Calculated properties

Crystal	Symmetry	Theory	Cu 3d electron count per atom (filled states)	Barycentre of the filled part of the Cu 3d band referenced to the valence band edge Ev [eV]	Mn 3d electron count per atom (filled states)	Barycentre of the filled part of the Mn 3d band referenced to the valence band edge Ev [eV]	F 2p electron count per atom (filled states)	Barycentre of the filled part of the F 2p band referenced to the valence band edge Ev [eV]
Cu2MnF8	Fmm2, No. 42	r2SCAN+U	9.1	-2.94	4.6	-4.38	5.6	-2.94